Simulation summary

PH4Br (P4/nmm) ([100], [001] shear strain component = +3%) was studied in r2SCAN+D3(BJ) (remark: without LO-TO splitting), where its top zone-centre optical mode equals 2478 1/cm.

Within DFT-r2SCAN, In5As4Sb (I-4m2) (+1.6% uniaxial deformation along [001]) is found to have a unit-cell parameter a of 4.366 Å, a c-axis lattice parameter of 31.41 Å, a theoretical density of 5.522 g/cm3, a mean NN distance of 2.677 Å, a shortest Sb–neighbor distance in the first coordination shell of 2.796 Å and a maximum distance from Sb to its first-shell neighbors of 2.796 Å.

LuRhF6 (R-3) was studied in WC, where its mean atomic volume equals 14.8 Å³ per atom.

Within SevenNet-0 (machine-learned potential), LaNb2Ru3 (P4/mmm) (biaxial ε∥ = +0.8%, (100) plane) (remark: without LO-TO splitting) is found to have a top zone-centre optical mode of 196 1/cm.

NbCu2Pt (P4/mmm) was studied in DFT-HSE06 (remark: doubtful: it includes the strain energy of another functional's geometry), where its formation enthalpy equals -0.01 eV atom⁻¹.

Within HSE06+D3(BJ), Ca4AgAs (P2/m) is found to have a DOS near EF (about ±0.2 eV) of 0.329 states/eV per atom, a G_Hill of 9.92 GPa, a polycrystalline Young's modulus (Hill) of 26.30 GPa and a ν_VRH of 0.326.

Within DFT-r2SCAN, VRhSb (F-43m) (at a pressure of 7.5 GPa) is found to have a mean atomic volume of 17.6 Å³ per atom.

Within EV93, Cd3BiClI2 (Pm) is found to have a hole effective mass (harmonic mean over directions) of 0.123 m0.

Experiment gives SiC (phase not stated) a band gap of 2.3 eV (298 K, one of two polymorphs). SiC (P42/mnm) was studied in DFT (LDA), where its calculated band gap equals 1.94 eV.

Within DFT-HSE06, BaAlSiN3 (P21) is found to have a mean atomic volume of 12.6 Å³ per atom.

Within DFT-PBEsol, Sc3Zr (Pmm2) (remark: without LO-TO splitting) is found to have a top zone-centre optical mode of 215 1/cm.

KLiMgSe2 (I-4m2) was studied in MS2, where its calculated direct gap Eg,dir equals 3.320 eV.

Within DFT (LDA), Pb2HgSnTe4 (P4mm) is found to have a calculated band gap of 0.00 eV.

Within DFT-r2SCAN, VRu2Hg (Fm-3m) (at a pressure of 10 GPa) is found to have a DOS near EF (about ±0.2 eV) of 1.078 states/eV per atom and a mean Fermi speed of 2.706 10⁵ m/s.

FrCs2TaO4 (I-42m) was studied in DFT-r2SCAN (remark: without LO-TO splitting), where its top zone-centre optical mode equals 830 1/cm.

Cs2SeF2Cl4 (I4/mmm) (+0.75% uniaxial deformation along [110]) was studied in DFT-r2SCAN, where its strain averaged over the two transverse directions equals -0.191 %.